Calculated properties

[HSE06] Ge3Te2Se [P3m1], (10-10)-oriented surface, GeSe termination above GeTe, from the bulk band edges: electron affinity (EA) = 4.05 eV